crystal & symmetry & case & functional & remark & surface formation energy [J m⁻²] \\
\hline
Sc2Cu2In & P4/mbm & (100) surface, 14.3 Å film & DFT-r2SCAN & - & 1.58 \\
Se5Te & C2 & (100) slab, 10.5 Å thick film & DFT-PBEsol & - & 0.36 \\
intermetallic Ti4InGa & C2/m & (100) slab, 13.5 Å thick film & DFT (LDA) & doubtful: it includes the strain energy of another functional's geometry & 2.62 \\
Ca2Pd2Ge (calcium palladium germanide) & C2/c & (010) slab, 11.2 Å thick film & DFT-r2SCAN & - & 1.04 \\
LiScIrSb (lithium scandium iridium antimonide) & F-43m & (110) slab, 11.3 Å thick film & DFT-r2SCAN & - & 1.14 \\
intermetallic TaNbNi & Fddd & (100) slab, 5.0 Å thick film & r2SCAN+SOC & doubtful: it includes the strain energy of another functional's geometry & 2.61 \\
intermetallic Ag2CuAl2 & R-3m & (10-11) slab, 7.4 Å thick film & PET-OMat-S (machine-learned potential) & - & 0.88 \\
Rb3As2 (rubidium arsenide) & C2/c & (110) slab, 18.9 Å thick film & DFT-PBEsol & - & 0.21 \\
ZrTe2 (zirconium telluride) & C2/m & (010) slab, 7.7 Å thick film & vdW-DF3-opt1 & doubtful: it includes the strain energy of another functional's geometry & 1.03 \\
SrBiO3 (strontium bismuth oxide) & R-3 & (11-20) slab, 6.1 Å thick film & r2SCAN+D3(BJ)-ATM & - & 0.81 \\
La8Al2Ge (lanthanum aluminum germanide) & C2/m & (100) slab, 8.8 Å thick film & DFT-PBEsol & - & 1.06 \\
HfGa2-type Al2Ti & - & (001) slab, 18.1 Å thick film & PET-MAD-S 1.6 (machine-learned potential) & - & 1.68 \\
CaTcF6 & Fm-3m & (110) surface, 8.8 Å film & DFT-PBEsol & - & 0.47 \\
intermetallic Hf2Ta3 & C2/m & (001) slab, 14.5 Å thick film & DFT (LDA) & doubtful: it includes the strain energy of another functional's geometry & 2.30 \\
AgBr4H2Rb & I222 & (010) slab, 8.1 Å thick film & PET-OMat-S (machine-learned potential) & doubtful: the cells may differ in a second way, such as a distortion that only some of them made, so their differences needn't come from the stated change & 0.01 \\
intermetallic Ti4Mo & P2_1/m & (010) slab, 8.7 Å thick film & EAM (force field) & doubtful & 1.47 \\
intermetallic BaPdAg2In4 & R-3m & (10-10) slab, 4.0 Å thick film & optPBE-vdW & doubtful: it includes the strain energy of another functional's geometry & 0.71 \\
La3In2Ge (lanthanum indium germanide) & P-3m1 & (10-10) slab, 18.6 Å thick film & DFT-PBEsol & - & 0.97 \\
CN3Zr4 & P4/mmm & (110) slab, 11.5 Å thick film & PET-OMat-S (machine-learned potential) & - & 1.24 \\
AuCuIn & I4/mmm & (001) surface, 20.4 Å film & DFT-PBEsol & - & 0.79 \\
AuZnGe & F-43m & (110) surface, 10.7 Å film & optPBE-vdW & doubtful: it includes the strain energy of another functional's geometry & 0.75 \\
HgP2 & P43212 & (001) surface, 19.6 Å film & DFT (LDA) & doubtful: it includes the strain energy of another functional's geometry & 0.56 \\
intermetallic Sc3AuGa2 & P4/mmm & (110) slab, 4.8 Å thick film & PET-OMat-S (machine-learned potential) & - & 1.12 \\
intermetallic ScPd4Au3 & I4/mmm & (100) slab, 4.1 Å thick film & DFT-PBEsol & - & 1.62 \\
Hf5RhSb2 (hafnium rhodium antimonide) & I4/mcm & (101) slab, 9.8 Å thick film & DFT-HSE06 & doubtful: it includes the strain energy of another functional's geometry & 1.58 \\
intermetallic CaMgGa2 & Fm-3m & (110) slab, 4.9 Å thick film & MS2 & - & 0.67 \\
intermetallic Zr4FeGa & P4/mcc & (110) slab, 4.6 Å thick film & N12 & doubtful: it includes the strain energy of another functional's geometry & 1.88 \\
Co3Ni & R-3m & (11-20) surface, 7.3 Å film & r2SCAN+rVV10 & doubtful: it includes the strain energy of another functional's geometry & 2.94 \\
intermetallic Mg3TiNi4 & P4/mmm & (110) slab, 4.2 Å thick film & PET-OMat-S (machine-learned potential) & - & 1.22 \\
WAu & Pm-3m & (110) surface, 18.1 Å film & EAM (force field) & - & 1.14 \\
Cu2Se4Si & I-42m & (101) slab, 4.7 Å thick film & DFT-PBEsol & - & 0.35 \\
intermetallic Sr2Ga3 & Fdd2 & (100) slab, 13.0 Å thick film & DFT-PBEsol & - & 0.77 \\